Simulation summary

β-dialuminium titanium pentaoxide, ε = +2.4% along [010], all other strain components zero
functional: DFT-r2SCAN
strain energy: 6.249 meV/atom
longitudinal stress in uniaxial tension (+) or compression (−): 8.095 GPa

BiCuO4 (Cmmm), -1% biaxial strain in the (001) plane
functional: PET-OMat-S (machine-learned potential)
strain energy: 1.545 meV/atom
average in-plane stress (tensile positive): -2.015 GPa

Sr3Sc2O5S (P4/mmm), +0.75% biaxial strain in the (001) plane
functional: PET-MAD-S 1.6 (machine-learned potential)
strain energy: 1.295 meV/atom
average in-plane stress (tensile positive): 1.701 GPa

Rb<sub>3</sub>CdH<sub>5</sub> (I4/mcm), (001)-plane biaxial strain: +2.4%
functional: PET-MAD-S 1.6 (machine-learned potential)
strain energy: 1.897 meV/atom
average in-plane stress (tensile positive): 0.592 GPa

ordered Ga<sub>0.2</sub>Al<sub>0.8</sub>N (Imm2), -0.5% uniaxial strain parallel to [100]
functional: DFT-PBEsol
strain energy: 0.272 meV/atom
longitudinal stress in uniaxial tension (+) or compression (−): -1.542 GPa

YScIn<sub>2</sub>N<sub>4</sub> (P4mm), (001)-plane biaxial strain: -2%
functional: vdW-DF3-opt1
strain energy: 10.13 meV/atom
average in-plane stress (tensile positive): -6.332 GPa

15R-zinc monosulfide (R3m), +1.2% uniaxial strain parallel to [11-20]
functional: Stillinger-Weber (force field)
strain energy: 0.503 meV/atom
longitudinal stress in uniaxial tension (+) or compression (−): 0.702 GPa

Ag<sub>2</sub>Al<sub>2</sub>Se<sub>3</sub>Te (C2), (001) plane strained biaxially by -3%, remaining dimensions unchanged
functional: DFT-PBEsol
strain energy: 18.42 meV/atom
average in-plane stress (tensile positive): -3.884 GPa